Computed values

Mo2STe3 [P3m1], neutral vacant Te site (site 2 of 3), supercell size: 24 atoms, reference: pure elements / MACE-MPA-0 (machine-learned potential) (remark: doubtful: it includes the strain energy of another functional's geometry) / defect formation energy: 2.12 eV
Ga2InScO6 [R3], neutral vacant O site (site 2 of 2), supercell size: 40 atoms, reference: pure elements / SevenNet-l3i5 (machine-learned potential) / defect formation energy: 4.25 eV
cadmium(II) oxide (CdO) [P4_2/mnm], neutral interstitial O, 32-site supercell, μ_O at the O-rich limit / SevenNet-l3i5+D3(BJ) (machine-learned potential) / defect formation energy: 0.85 eV
TiScN2 [Pmmn], neutral vacant N site (next to 2 Sc and 4 Ti), supercell size: 32 atoms, reference: pure elements / LDA (remark: doubtful: it includes the strain energy of another functional's geometry) / defect formation energy: 3.97 eV
TiHf2S6 [P-3m1], neutral Ti antisite on the Hf site, supercell size: 36 atoms, reference: pure elements / SevenNet-l3i5+D3(BJ) (machine-learned potential) / defect formation energy: 0.96 eV
GeBi2Sb2Te7 [P3m1], neutral Sb antisite on the Te site (site 5 of 7), supercell size: 36 atoms, reference: pure elements / optB86b-vdW (remark: doubtful: it includes the strain energy of another functional's geometry) / defect formation energy: 1.04 eV
In3AlSbAs3 [R3m], neutral Sb antisite on the Al site, supercell size: 32 atoms, reference: pure elements / GGA-PBEsol / defect formation energy: 1.80 eV
SnMg2SiAs4 [C2], neutral vacant Sn site, 32-atom supercell at -3% equibiaxial strain parallel to (110), pure elements as reservoirs / PET-OMat-S (machine-learned potential) / defect formation energy: 2.90 eV
WAl12 [Im-3], neutral B interstitial, 26-atom cell, Al-rich / GGA-PBE / defect formation energy: 0.94 eV
Ta3NbO10 [Pm], neutral O vacancy (site 3 of 10), 28-atom cell, from the pure elements / GGA-PBE / defect formation energy: 5.57 eV
Ge3Si7 [Cm], neutral vacant Si site (site 2 of 7), 30-site supercell, μ_Si at the Si-rich limit / SevenNet-l3i5 (machine-learned potential) / defect formation energy: 1.67 eV
Ga3AlN4 [Pm], neutral O interstitial, 32-atom cell, from the pure elements / GGA-PBEsol / defect formation energy: 1.05 eV
HfZr3O8 [I-42m], neutral Hf-on-Zr antisite (site 2 of 2), 24-atom cell, from the pure elements / GGA-PBEsol (remark: doubtful) / defect formation energy: -0.29 eV
IrTiSi2 [Pmc2_1], neutral vacant Ir site, supercell size: 32 atoms, reference: pure elements / GGA-PBEsol / defect formation energy: 1.59 eV
Sb2Se2Te [R3m], neutral vacant Sb site (next to 6 Se), supercell size: 35 atoms, reference: pure elements / optB88-vdW / defect formation energy: 2.09 eV
Ga2AlN3 [Cm], neutral N vacancy (site 3 of 6), 36-atom cell, from the pure elements / r²SCAN / defect formation energy: 4.31 eV